With HSE, we obtain for the (110) surface of tetragonal CeC2 (I4/mmm) (15.7 Å film) a calculated electronic band gap of 0.00 eV. In the lab, bulk CeC2 (CaC2 type, I4/mmm) shows a band gap of 0 eV (metallic, no gap). With optB88-vdW, we obtain for the (100) surface of Ba-Mg-Ag-Ga compound BaMg2AgGa (I4mm) (d_slab = 4.7 Å) a calculated electronic band gap of 0.00 eV.